Calculated properties

compound	system	method	remark	average effective coordination number of Zn	mean Zn bond distance [Å]	average Bader charge of Zn [e]	distance from the O vacancy to the nearest Zn atom [Å]	mean Δ(bond vector) far from dopants [Å]
free-standing rutile (P42/mnm) TiO2(110) slab with 6 cation layers	dopants in the second cation layer: 1 Zn for Ti and 1 O vacancy in a bare 2×1 cell of 38 Å²	r2SCAN+rVV10	not checked against measurements	4.7	1.981	1.36	2.06	0.01